Simulation summary

With PET-OMat-S (machine-learned potential), we obtain for Hf2ZrNbN3 in No. 160 (remark: doubtful: the cell is unstable against strain in DFT) a B0 of 204 GPa.

With r2SCAN, we obtain for a Mo substitutional on Cr in L12 CrNi3 in No. 221 (1 in 8) an energy of substitution of -0.11 eV.

With PBEsol, we obtain for HfMn4As2 (100) in No. 136 (6.9 Å film) (remark: doubtful) an E_vac − EF of 4.29 eV.

Calculations on the neutral Si self-interstitial in SnSi6 in No. 12 (42-atom cell, Sn-rich) with r2SCAN yield a formation energy E_f of 3.72 eV.

Calculations on AlB2-type CrB2 (10-11) in No. 191 (3.9 Å film) with BLYP+SOC yield an electronic density of states near the Fermi level (within about 0.2 eV) of 0.469 states/eV per atom, a maximum local spin moment of 0.795 Bohr magnetons and a maximum absolute m_orb over all atomic sites of 0.005 Bohr magnetons.

Calculations on a neutral Cl vacancy (3-fold site) in NaAgCl6 in P-1 (32-atom cell, from the pure elements) with LDA (remark: doubtful: it includes the strain energy of another functional's geometry) yield a formation energy E_f of 1.45 eV.

With PET-OMat-S (machine-learned potential), we obtain for Nb8TaAl3Mo4 in Pm-3m an enthalpy of formation of -0.10 eV atom⁻¹.

Calculations on a neutral missing Mg atom (next to 1 La, 6 Mg and 3 Rh) in Mg9LaRh3 in No. 2 (26-atom cell) with HSE06 yield an electronic density of states near the Fermi level (within about 0.4 eV) of 0.422 states/eV per atom.